Simulation summary

VSnAs$_2$Cl$_2$ (space group P2/m), at 1.5 GPa by LDA => magnetization M 0.07 Bohr magnetons per atom
BaNi$_2$Al$_9$ (space group P6/mmm) by PBE => magnetization M 0.00 Bohr magnetons per atom
MnBiS$_2$Cl (space group C2/m) by SCAN => magnetization M 1.00 Bohr magnetons per atom
FeNi (space group P3m1), on the lattice of RuNi by PBEsol => magnetization M 1.69 Bohr magnetons per atom; vs measured: unstrained Fe0.5Ni0.5 (alloy, Fm-3m): saturation moment per atom 1.56 μB (single crystal, 300 K, disordered, volume magnetization)
Fe$_2$CoPd (space group P4/mmm) by LDA => magnetization M 1.73 Bohr magnetons per atom
Fe6GaSn (space group P4/mmm) by PBEsol => magnetization M 1.68 Bohr magnetons per atom
ZnMn$_2$O$_4$ (space group I4$_1$/amd), +1.2% uniaxial strain along [001] by PBEsol (remark: not the ground state) => magnetization M 1.14 Bohr magnetons per atom
FeF$_2$ (space group P4$_2$/mnm), +1% uniaxial strain along [110] by LDA (remark: not the ground state) => magnetization M 1.33 Bohr magnetons per atom; vs measured: FeF2 (amorphous): saturation moment per atom 1.3 μB (film, approximate; saturated at high field, below 21 K, magnetization)
VPBr, atomically thin sheet, -1% biaxial strain in its plane by HSE06 (remark: doubtful: the run may have ended in a false, metastable or unconverged electronic or spin state) => magnetization M 0.33 Bohr magnetons per atom
T′-La$_4$Ni$_3$O$_8$ by revPBE => magnetization M 0.12 Bohr magnetons per atom
MgCd$_2$MnS$_4$ (space group Pm), +3.6% shear strain between [100] and [001] by HSE06 => magnetization M 0.62 Bohr magnetons per atom
Co3TlN (space group Pm-3m, #221) by PBEsol => magnetization M 0.58 Bohr magnetons per atom
Hf$_2$CoNi$_3$Si$_4$ (space group C222) by PBEsol => magnetization M 0.08 Bohr magnetons per atom
RuNiAg (space group Fmm2) by PBEsol => magnetization M 0.37 Bohr magnetons per atom
V$_2$S$_3$Se, atomically thin sheet, on the lattice of Sn2S3Se by LDA => magnetization M 0.33 Bohr magnetons per atom
matlockite-type NdOCl, +0.5% uniaxial strain along [100] by PBEsol => magnetization M 1.00 Bohr magnetons per atom